Simulation summary

crystal & symmetry & case & functional & remark & result \\
\hline
pristine monoclinic HfO$_2$($\bar{1}$11) & - & C atom (bonded to 2 H, C and S) of intact adsorbed BuSH, coverage 0.76 per nm² & r2SCAN on r2SCAN+rVV10 geometries & - & Bader charge on C in the ground state -0.07 e; Bader charge on C in the core-hole state, including the charge of the hole -1.06 e; core-hole-induced increase in the adsorbate's Bader electron count (overestimates CT) 0.17 \\
cassiterite (SnO$_2$) & - & $\mathrm{Mn_{i}}$ center, in the lowest form on its migration path & HSE06 & the supercell may bias an open shell's anisotropy; not checked against measurements & lowest principal value of the defect elastic dipole, q = +2, Fermi energy at the valence-band maximum (expansion positive) 8.0 eV; middle principal elastic dipole moment at charge +2, Fermi level at VBM (sign convention: positive expands the crystal) 14.2 eV; largest principal value of the elastic dipole tensor in charge state +2 with the Fermi level at the VBM (positive for lattice expansion) 19.4 eV \\
V_O in a-In-Sn-Zn-O (In:Sn:Zn = 4:1:1) & - & Fermi level at the conduction band minimum, against ½O2 & r²SCAN & a learned potential made the glass; not checked against measurements; some of its traps are shallow in r2SCAN, and may ionise in a larger cell; at some sites another trap is over 1 eV lower & standard deviation of the defect formation energy across sites (q = 0) 0.54 eV \\
hydrolysis TS of the In-O bond in the In$_2$O$_3$ cluster model In(OH)F(H$_2$O)-OIn(OH)$_2$(H$_2$O), solvated in water & - & 3 further explicit waters, in pure water, hydrolysis; at this point: In-O breaks & ωB97M-V/SMD//B3LYP-D4 & - & In(central)–O(leaving) Wiberg index 0.07 \\
β-Ga$_2$O$_3$ & C2/m & $\mathrm{Mn_{Ga}}$ center, charge -1, spin 5/2, on the Ga site with 6 O at a mean 2.00 Å, about Cs symmetry, nucleus: Ga with 6 O at 1.89 to 2.10 Å, 3.05 Å from the atom with the most spin, mean of 2 alike & r2SCAN on HSE06 geometries & the isotropic part lacks core polarization; in a test radical the isotropic part was over 25% off the all-electron value & ⁶⁹Ga isotropic hyperfine coupling 8.65 MHz; axial hyperfine coupling constant b of ⁶⁹Ga (with A∥ = a + 2b) 0.57 MHz \\
gas-phase insertion Ti(CH3)2Cp2 + SiF2 → Ti(SiF2CH3)(CH3)Cp2 & - & - & r2SCAN-D4//ωB97X-D3(BJ) & the same calculation in ωB97M-V missed its lab check on transition metals' reaction enthalpies & enthalpy change of the reaction at 298 K -230.2 kJ/mol \\
low-density a-InGaZnO$_4$ (ρ = 5.24 g/cm³) & - & O atom (of those within 4 Å) whose 1s level changes most at an O vacancy (charge 0) & r2SCAN ΔSCF & not checked against measurements; a learned potential made the glass; some sites aren't minima in HSE06; some sites include a lasting rearrangement of the glass & avg. ΔBE(O 1s) (33 sites, vs. mean O BE of the defect-free film) 0.06 eV; O 1s binding energy minus its mean over O atoms in the defect-free film, lowest of 33 sites -0.76 eV; ΔBE(O 1s) relative to the O mean in the defect-free film (max of 33 sites) 0.91 eV; 1σ of the O 1s CLS (N = 33 sites) 0.44 eV \\
a shorted capacitor of tetragonal (P4mm) PbTiO3 (001) between O-ended IrO2(110) electrodes & - & 11 cation planes thick, ending in PbO, rutile IrO2 strained to fit the film, single domain & r2SCAN+rVV10 & not checked against measurements & bulk ⟨Δz⟩ (mean out-of-plane polar cation–anion offset) 0.41 Å \\
Zr-site Al near the a-ZrO$_2$/a-Al$_2$O$_3$ interface & - & 0.7 Å into the amorphous ZrO2 from interface 1, at a site bonded to 7 O & HISS & one site in one model; includes a wider rearrangement of the stack; involves a charge at which the stack's own anions bond to each other; the same calculation in HSE06 missed its lab check & trap energy E$_T$ − E$_V$ for the +1/-1 transition, with respect to the a-ZrO$_2$ valence band 1.94 eV \\
AlN(10$\bar{1}$0) passivated with one OH group on every outermost Al and one H atom on every outermost N & - & band of the antisymmetric Al-N stretch of NH bonded to three Al (one mode per cell) at the reacting site after the step O-H* + HfCl4 → O-HfCl3* + HCl, 0.9 nm² cell & r2SCAN+rVV10 & not checked against measurements; the product may have lower forms & IR intensity per cell with the field normal to the surface 1.4 km/mol \\
a-InGaO (In:Ga = 1:1) & - & Ga atom (bonded to 4 O; 2.80 Å from the defect) at an O vacancy (charge +2; the missing O was bonded to 1 In and 2 Ga; nearest metals In at 2.2 Å, Ga at 2.4 Å, Ga at 2.8 Å, In at 2.9 Å and In at 3.4 Å) & HSE06 on r2SCAN geometries & such values missed their lab check; a learned potential made the glass; includes a lasting rearrangement of the glass & gallium-71 quadrupolar coupling C_Q 20.3 MHz \\
a-InGaO (In:Ga = 1:5) & - & O atom (bonded to 1 In and 3 Ga at 1.86 to 2.40 Å), defect-free, quenched sample 7 & r2SCAN with semicore states & such values missed their lab check; a learned potential made the glass; the sign means little, as η is near 1 & ¹⁷O quadrupolar coupling constant C_Q 2.55 MHz \\
Ta at the coincidence interface of Cu(111) with Ta-terminated trigonal Ta2N(0001) & - & one solute atom per 0.72 nm², matched at 13:9 surface cells, rotated by 13.9°, Ta2N strained by -1.2% and -1.2% & RPBE & the same calculation in r2SCAN missed its lab check; an idealized interface, with no sites tried inside the Ta2N; the conductor would break within itself first & Rice-Wang change in cleavage work per impurity atom (negative when embrittling), impurity left on the Ta$_2$N side of the cleaved interface 1.02 eV \\
aqueous Si(OH)$_2$F-OSiH$_3$ + OH⁻ reaction (Si–O cleavage, SiO$_2$ cluster model) & - & 6 further explicit waters, etchant at 1 mol/L, associative path & ωB97M-V/SMD//B3LYP-D4 & this method missed its lab check; the change with temperature is unreliable & free energy of activation ΔG$_{act}$ (80 °C, max. rise from reactants or any prior minimum) 60.7 kJ/mol; per-bond log10 TST rate (rate in s⁻¹) for 1 M etchant at T = 80 °C 3.9 \\
the aqueous cleavage of the Si-H bond of SiH(SiH3)2-H (a cluster model of silicon) by HF & - & 1 further explicit water, etchant at 1 mol/L, direct path with no adduct & PBE0-D3(BJ)/SMD//B3LYP-D4 & this method missed its lab check & free energy of activation ΔG$_{act}$ (25 °C, max. rise from reactants or any prior minimum) 143.0 kJ/mol; per-bond log10 TST rate (rate in s⁻¹) for 1 M etchant at T = 25 °C -12.3 \\
hydroxylated (0001) slab of wurtzite ZnO (bridging OH: 5.6 nm⁻²) & - & C atom (bonded to H and 2 C; one of 3 alike) of intact adsorbed pyridine, coverage 0.92 per nm² & HSE06 ΔSCF on r2SCAN+rVV10 geometries & the slab has an unscreened polarization field; the slab's own field lowers the top's lines by roughly 0.2 eV against the substrate's; a bond of the surface opens; less sure, as electrons probably drifted into a level that the hole pulls down & C 1s binding energy (referenced to the vacuum level of the adsorbate-free surface, calibrated to one measured line) 289.67 eV \\